1. In5N2Sb3 in I-4m2: r2SCAN calculated band gap 0.00 eV